DFT results

Q: What does r²SCAN ΔSCF give for amorphous Ga2O3 (a-Ga2O3) (quenched sample no. 4, free of defects) (remark: such values missed their lab check; a learned potential made the glass)?
A: The shift in the mean binding-energy separation (O 1s minus Ga 2p) with respect to crystalline β-Ga2O3 is -0.12 eV.